Calculated properties

When La_Hf–V_O pair at the 180° (100) DW in polar o-phase HfO2 (Pca2_1) (tetragonal mode unflipped at the wall, zero polar-layer shift, total defect charge +1, sites (0.5, 0, 0.5) and (0.25, -0.25, 0.25) of the nonpolar prototype cell, 3-fold O site, areal pair density 1/(51 Å²)) is calculated with HSE06 on r2SCAN+rVV10 geometries (remark: not checked against measurements; the defect changes its form as the wall passes; uncorrected for its images' field, which can attract the wall), the magnitude of the energy change of the defect from one domain to the other is 0.752 eV.

When Si dopant on the Hf site at the 180° (110) domain wall in orthorhombic Pca2_1 Hf0.5Zr0.5O2 (with the tetragonal pattern reversed and the polar layers in register, cations ordered in planes that alternate along c, charge 0, defect at (0, 0, 0) of the non-polar parent's cell, one defect per 74 Å² of wall) is calculated with HSE06 on r2SCAN+rVV10 geometries (remark: not checked against measurements), the magnitude of the energy change of the defect from one domain to the other is 0.001 eV.

We ran r2SCAN on r2SCAN+rVV10 geometries on V_O point defect at the 180° DW on (100) in o-HfO2 (Pca2_1) (with the tetragonal pattern reversed and the polar layers in register, charge +1, defect at (0.25, 0.75, 0.25) of the non-polar parent's cell, 3-fold O site, one defect per 51 Å² of wall) (remark: not checked against measurements; uncorrected for its images' field, which can attract the wall) and found that its magnitude of the energy change of the defect from one domain to the other is 0.001 eV.

We ran HSE06 on r2SCAN+rVV10 geometries on Al in place of Zr paired with a vacancy of O at the 180° domain wall on (100) in polar orthorhombic (Pca21) ZrO2 (with the tetragonal pattern reversed and the polar layers in register, charge +1, defect at (0, 0, 0) and (0.25, -0.25, -0.25) of the non-polar parent's cell, 3-fold O site, one defect per 51 Å² of wall) (remark: not checked against measurements; the defect partly reverses its neighbours; the defect changes its form as the wall passes; uncorrected for its images' field, which can attract the wall) and found that its magnitude of the energy change of the defect from one domain to the other is 0.438 eV.

We ran r2SCAN on r2SCAN+rVV10 geometries on La dopant on the Hf site at the 180° (110) domain wall in orthorhombic Pca2_1 Hf0.5Zr0.5O2 (with the tetragonal pattern reversed and the polar layers in register, cations ordered in planes that alternate along c, charge -1, defect at (0, 0, 0) of the non-polar parent's cell, one defect per 74 Å² of wall) (remark: not checked against measurements; uncorrected for its images' field, which can attract the wall) and found that its magnitude of the energy change of the defect from one domain to the other is 0.002 eV.

When Al in place of Hf paired with a vacancy of O at the 180° domain wall on (100) in polar orthorhombic (Pca21) Hf0.5Zr0.5O2 (with the tetragonal pattern reversed and the polar layers in register, cations ordered in planes that alternate along c, charge +1, defect at (0, 0, 0) and (0.25, -0.25, -0.25) of the non-polar parent's cell, 3-fold O site, one defect per 51 Å² of wall) is calculated with PBEsol on r2SCAN+rVV10 geometries (remark: not checked against measurements; the defect partly reverses its neighbours; the defect changes its form as the wall passes; uncorrected for its images' field, which can attract the wall), the magnitude of the energy change of the defect from one domain to the other is 0.526 eV.

When La_Zr–V_O pair at the 180° (010) DW in polar o-phase ZrO2 (Pca2_1) (tetragonal mode unflipped at the wall, zero polar-layer shift, total defect charge +1, sites (0, 0, 0) and (-0.25, -0.25, -0.25) of the nonpolar prototype cell, 3-fold O site, areal pair density 1/(54 Å²)) is calculated with r2SCAN+rVV10 (remark: not checked against measurements; the defect's form is only metastable; uncorrected for its images' field, which can attract the wall; the defect changes its form as the wall passes), the magnitude of the energy change of the defect from one domain to the other is 0.280 eV.

We ran HSE06 on r2SCAN+rVV10 geometries on Al_Hf–V_O pair at the 180° (010) DW in polar o-phase HfO2 (Pca2_1) (opposite sign of tetragonal distortion in the two domains, no polar-layer offset, local Pbca structure, defect of charge +1 at fractional coordinates (0, 0, 0) and (-0.25, -0.25, 0.25) of the paraelectric parent, 3-coordinated oxygen site, wall area 53 Å² per defect) (remark: not checked against measurements; uncorrected for its images' field, which can attract the wall) and found that its magnitude of the energy change of the defect from one domain to the other is 0.001 eV.

We ran LDA on r2SCAN+rVV10 geometries on Y_Hf–V_O pair at the 180° (010) DW in polar o-phase Hf0.5Zr0.5O2 (Pca2_1) (with the tetragonal pattern reversed and the polar layers in register, which is locally Pbca, cations ordered in planes that alternate along c, charge +1, defect at (0, 0, 0) and (0.25, -0.25, -0.25) of the non-polar parent's cell, 3-fold O site, one defect per 53 Å² of wall) (remark: not checked against measurements; the defect partly reverses its neighbours; the defect changes its form as the wall passes; the defect's form is only metastable; uncorrected for its images' field, which can attract the wall) and found that its magnitude of the energy change of the defect from one domain to the other is 0.162 eV.

When a vacancy of O at the 180° domain wall on (010) in polar orthorhombic (Pca21) Hf0.5Zr0.5O2 (with the tetragonal pattern kept and the polar layers in register, cations ordered in planes that alternate along c, charge +2, defect at (0.25, 0.75, 0.25) of the non-polar parent's cell, 3-fold O site, one defect per 53 Å² of wall) is calculated with r2SCAN+rVV10 (remark: not checked against measurements; uncorrected for its images' field, which can attract the wall), the magnitude of the energy change of the defect from one domain to the other is 0.009 eV.

We ran LDA on r2SCAN+rVV10 geometries on N dopant on the O site at the 180° (010) domain wall in orthorhombic Pca2_1 HfO2 (same tetragonal distortion in both domains, no polar-layer offset, q = -1, defect at nonpolar parent coordinates (0.25, 0.75, 0.25), 3-coordinate O site, 53 Å² of DW per defect) (remark: not checked against measurements; uncorrected for its images' field, which can attract the wall) and found that its magnitude of the energy change of the defect from one domain to the other is 0.000 eV.

When N dopant on the O site at the 180° (010) domain wall in orthorhombic Pca2_1 Hf0.5Zr0.5O2 (with the tetragonal pattern kept and the polar layers in register, cations ordered in planes that alternate along c, at +1% biaxial strain across the polar axis, charge -1, defect at (0.25, 0.75, 0.25) of the non-polar parent's cell, 3-fold O site, one defect per 53 Å² of wall) is calculated with r2SCAN on r2SCAN+rVV10 geometries (remark: not checked against measurements; uncorrected for its images' field, which can attract the wall), the magnitude of the energy change of the defect from one domain to the other is 0.013 eV.

When Y_Hf–V_O pair at the 180° (100) DW in polar o-phase HfO2 (Pca2_1) (with the tetragonal pattern reversed and the polar layers in register, charge +1, defect at (0, 0, 0) and (0.25, -0.25, -0.25) of the non-polar parent's cell, 3-fold O site, one defect per 51 Å² of wall) is calculated with PBEsol on r2SCAN+rVV10 geometries (remark: not checked against measurements; the defect changes its form as the wall passes; uncorrected for its images' field, which can attract the wall), the magnitude of the energy change of the defect from one domain to the other is 0.136 eV.

When Sr on the Al site at the 180° domain boundary on the (10-10) plane in wurtzite AlN (inversion boundary IDB* with zigzag structure, defect with q = -1, periodic wall area 93 Å² per defect) is calculated with PBEsol on r2SCAN+rVV10 geometries (remark: not checked against measurements; uncorrected for its images' field, which can attract the wall), the magnitude of the energy change of the defect from one domain to the other is 0.000 eV.

When Gd_Hf–V_O pair at the 180° (010) DW in polar o-phase HfO2 (Pca2_1) (tetragonal mode unflipped at the wall, zero polar-layer shift, total defect charge +1, sites (0, 0, 0) and (0.25, -0.25, 0.25) of the nonpolar prototype cell, 3-fold O site, areal pair density 1/(53 Å²)) is calculated with PBEsol on r2SCAN+rVV10 geometries (remark: not checked against measurements; uncorrected for its images' field, which can attract the wall; the defect changes its form as the wall passes), the magnitude of the energy change of the defect from one domain to the other is 0.077 eV.

We ran r2SCAN on r2SCAN+rVV10 geometries on Sc in place of Hf at the 180° domain wall on (100) in polar orthorhombic (Pca21) HfO2 (with the tetragonal pattern kept and the polar layers in register, charge -1, defect at (0, 0, 0) of the non-polar parent's cell, one defect per 51 Å² of wall) (remark: not checked against measurements; uncorrected for its images' field, which can attract the wall) and found that its magnitude of the energy change of the defect from one domain to the other is 0.002 eV.